## Ru(0001)-(2×2) with 0.25 ML of O in hcp sites, surface Ru atom (bonded to O and 9 Ru, and to N of the adsorbate; 0.9 Å below the adsorbate-free surface's top heavy atom) beside intact adsorbed ZrCp(NMe2)3, surface concentration Γ = 0.99 nm⁻²
r2SCAN ΔSCF on r2SCAN+rVV10 geometries results
remark: its lab check passed, but had no case like this
Ru 3d5/2 XPS peak position on a Fermi-referenced binding-energy scale calibrated with one measured line: 280.14 eV
ΔBE(Ru 3d5/2) vs. the substrate peak: 0.15 eV
initial-state part of BE(Ru 3d5/2) − BE(substrate Ru 3d5/2): 0.15 eV
relaxation contribution to the Ru 3d5/2 chemical shift with respect to the substrate peak: 0.00 eV

## clean (110) surface of RuAl, surface Ru atom (bonded to H, 6 Al and 4 Ru, and to Al of the adsorbate; 0.1 Å above the adsorbate-free surface's top heavy atom; one of 2 alike) beside intact adsorbed AlH3(NMe3), surface concentration Γ = 1.00 nm⁻²
r2SCAN ΔSCF on r2SCAN+rVV10 geometries results
remark: its lab check passed, but had no case like this; partly dissociated, with a bond stretched by over 18%; its calibration, in a metal, may not carry over
Ru 3d5/2 XPS peak position on a Fermi-referenced binding-energy scale calibrated with one measured line: 278.99 eV